First-principles data

Task: estimate the r2SCAN+rVV10 result for ZrNiF6 (Fm-3m).
Answer: calculated gap between filled and empty levels 3.350 eV

Q: What does HSEsol give for a substitutional Bi impurity at the Se site in HfSSe (P3m1) (x_Bi = 11.1%)?
A: The calculated gap between filled and empty levels is 0.000 eV.

Q: What does PBEsol give for a neutral As-site vacancy (next to 4 Ga) in AlGaAs2 (R3m) (32-atom supercell)?
A: The calculated gap between filled and empty levels is 0.000 eV.

Q: What does TPSS give for Mo3RbTe3 (P63/m)?
A: The calculated gap between filled and empty levels is 0.000 eV.

Q: What does PBE give for a neutral In-on-P antisite defect in In2PAs (P3m1) (36-atom supercell)?
A: The calculated gap between filled and empty levels is 0.000 eV.

Task: estimate the LAK result for a neutral Ga interstitial in GaInPAs (P1) (24-atom supercell).
Answer: calculated gap between filled and empty levels 0.000 eV

Q: What does PBE give for a neutral Ge interstitial in PbGeSi14 (P-42m) (32-atom supercell)?
A: The calculated gap between filled and empty levels is 0.052 eV.

Q: What does PBE+D3(BJ) give for a substitutional P impurity at the O site in cuprite-type Ag2O (site fraction 1/8)?
A: The calculated gap between filled and empty levels is 0.000 eV.

Task: estimate the mBJ result for a substitutional As impurity at the Si site (site 2 of 2) in Ge3Si (P3m1) (site fraction 1/8).
Answer: calculated gap between filled and empty levels 0.000 eV

Q: What does r2SCAN give for a substitutional P impurity at the S site (site 2 of 3) in Sn2Zr2S5Se3 (Cm) (site fraction 1/10)?
A: The calculated gap between filled and empty levels is 0.000 eV.

Q: What does r2SCAN give for a neutral Ge-site vacancy in GeSi7 (Pm) (32-atom supercell)?
A: The calculated gap between filled and empty levels is 0.000 eV.

Task: estimate the LDA result for V substituting for Ti in SnTiS4 (P-3m1) (1 in 4).
Answer: calculated gap between filled and empty levels 0.000 eV

Task: estimate the HSE06 result for a neutral In-site vacancy (site 2 of 2) in AlIn2Sc3N6 (P3m1) (36-atom supercell).
Answer: calculated gap between filled and empty levels 0.885 eV, net spin moment of the cell 3 μB and largest spin moment on one atom 0.618 μB

Task: estimate the LDA result for In4N2PAs (I-42m).
Answer: calculated gap between filled and empty levels 0.000 eV

Task: estimate the PBE0 result for Nb2Ta2Y4O15N (P1).
Answer: calculated gap between filled and empty levels 3.109 eV and largest spin moment on one atom 0.581 μB

Q: What does r2SCAN give for N substituting for O (site 4 of 4) in MgCuO2 (P21/m) (6.25% N) (remark: doubtful: the moment doesn't fit the electron count, so bands are partly filled on this k-mesh)?
A: The calculated gap between filled and empty levels is 0.000 eV.

Q: What does PBE+D3(BJ) give for a substitutional I impurity at the Se site (site 1 of 3) in Ga4TeSe3 (P3m1) (1-in-12 doping, with +2.4% equibiaxial strain parallel to (0001))?
A: The calculated gap between filled and empty levels is 0.000 eV.

Task: estimate the PBE result for Cl substituting for O (next to 1 Cu) in Cu2InGaO4 (P-3m1) (25% Cl).
Answer: calculated gap between filled and empty levels 0.000 eV

Q: What does revPBE give for a neutral Si-site vacancy (site 5 of 7) in Sn5Si7 (P1) (24-atom supercell)?
A: The calculated gap between filled and empty levels is 0.000 eV.

Task: estimate the revPBE result for CuPt-ordered InGaAs2 (R3m).
Answer: calculated gap between filled and empty levels 0.000 eV

Task: estimate the HSE06 result for a neutral Nb-site vacancy (site 1 of 3) in Nb3TaN4 (Pmm2) (32-atom supercell) (remark: doubtful: the step to a band edge, which was taken from another method's bands, may not hold here).
Answer: calculated gap between filled and empty levels 0.000 eV

Task: estimate the rSCAN result for a substitutional C impurity at the N site (site 2 of 2) in AgNaN2O4 (Cm) (x_C = 25%).
Answer: calculated gap between filled and empty levels 1.152 eV

Q: What does PBE give for a neutral C-on-Sn antisite defect (site 1 of 2) in Sn2Si7C (P1) (30-atom supercell)?
A: The calculated gap between filled and empty levels is 0.050 eV.

Q: What does PBEsol+D3(BJ) give for GaInPSb (P3m1) (ε_biaxial = -2.4%, strain plane (0001) in the ordered-cell basis)?
A: The calculated gap between filled and empty levels is 0.000 eV.

Q: What does GFN1-xTB (tight binding) give for a neutral S-site vacancy in WSSe (P-6m2) (24-atom supercell)?
A: The calculated gap between filled and empty levels is 0.105 eV.

Q: What does PBE give for a substitutional Ge impurity at the Sb site in AlIn2As2Sb (P3m1) (site fraction 1/4) (remark: doubtful: the moment doesn't fit the electron count, so bands are partly filled on this k-mesh)?
A: The calculated gap between filled and empty levels is 0.000 eV.

Q: What does PBE give for a substitutional Bi impurity at the Te site in Pb2TeS (P4/mmm) (site fraction 1/8)?
A: The calculated gap between filled and empty levels is 0.000 eV.

Task: estimate the PBE+D3(BJ) result for a substitutional Al impurity at the Hg site in zinc-blende HgSe (F-43m) (x_Al = 12.5%).
Answer: calculated gap between filled and empty levels 0.000 eV

Task: estimate the r2SCAN result for N substituting for C (next to 6 Nb) in Nb3VC2 (P3m1) (12.5% N).
Answer: calculated gap between filled and empty levels 0.000 eV

Task: estimate the LDA result for InSb.
Answer: calculated gap between filled and empty levels 0.000 eV

Q: What does PBEsol give for In3AlNSb3 (R3m) (ε_biaxial = +1.2%, strain plane (0001) in the ordered-cell basis)?
A: The calculated gap between filled and empty levels is 0.000 eV.

Q: What does PBE give for Zn substituting for Li (9-fold site) in Na3Li3Bi2 (P-6m2) (16.7% Zn)?
A: The calculated gap between filled and empty levels is 0.000 eV.